r2SCAN meta-GGA gives BaMg3O4 [Pmmn] a theoretical smallest direct gap of 3.75 eV.
r2SCAN meta-GGA gives the (10-11) surface of YScO2 [R-3m] a surface energy σ of 1.19 J/m^2.